At the HSE06 hybrid DFT level, the (11-20) surface of Hf<sub>4</sub>GeC<sub>2</sub>Bi (P-6m2, #187) (6.7 Å thick film) shows a theoretical band gap of 0.00 eV.
According to r2SCAN meta-GGA, the (11-20) surface of SnGe<sub>3</sub>C<sub>2</sub> (P3m1, #156) (5.4 Å thick film) has a work function of 4.63 eV.
At the DFT (PBEsol) level, a (11-20) film of BaSrCu2Si2 (about 8 Å thick, with Cs for the outermost Ba) shows a density of states within about 0.2 eV of the Fermi level of 0.825 states/eV per atom.
According to optB86b-vdW, Mg<sub>2</sub>Ir<sub>3</sub>Zn<sub>6</sub> (C2/m, #12) has a density of states within about 0.4 eV of the Fermi level of 0.397 states/eV per atom.
According to DFT-LDA, magnesium on the sodium site (Mg<sub>Na</sub>) (site 1 of 2) in NaSe<sub>2</sub> (I-42d, #122) (site fraction 1/16) (remark: doubtful: it includes the strain energy of another functional's geometry) has a substitution energy of -0.10 eV.
At the optB88-vdW level, copper on the zinc site (Cu<sub>Zn</sub>) in Mg<sub>6</sub>IrZn (I4/mmm, #139) (site fraction 1/9) (remark: doubtful: it includes the strain energy of another functional's geometry) shows a substitution energy of -0.09 eV.
At the DFT-LDA level, tellurium on the boron site (Te<sub>B</sub>) in zinc blende BP (site fraction 1/27) shows a theoretical gap between filled and empty levels of 0.000 eV.
According to DFT (PBEsol), a neutral Mg-on-Ba antisite (13-fold site) in Ba4MgIn (P4/mmm) (24-atom cell, from the pure elements) has a defect formation energy of 0.65 eV.
At the MACE-MPA-0 (machine-learned potential) level, a neutral vacant boron site (Va<sub>B</sub>) in Mg<sub>3</sub>BN<sub>3</sub> (P4/mmm, #123) (56 atoms per supercell, pure elements as reference) shows a defect formation energy of 3.77 eV.
According to r2SCAN+D3(BJ)-ATM+SOC, Hf<sub>6</sub>PtIn<sub>2</sub> (P-62m, #189) has a density of states within about 0.4 eV of the Fermi level of 0.835 states/eV per atom.
At the HSE06 hybrid DFT level, nitrogen on the oxygen site (N<sub>O</sub>) (site 3 of 3) in BeV<sub>2</sub>O<sub>6</sub> (C2, #5) (doped with 8.33% nitrogen) (remark: doubtful) shows a theoretical widest gap near the Fermi level of 2.525 eV, a theoretical gap between filled and empty levels of 2.525 eV, a net spin moment of the cell of 1 μB and a largest spin moment on one atom of 0.700 μB.
According to r2SCAN meta-GGA, a neutral As vacancy (next to 1 Ga and 3 In) in InGa3N2As2 (P3m1) (32-atom cell) has a mean outward shift of the defect site's first shell of neighbours of -0.109 Å and a largest shift of a host atom of 0.521 Å.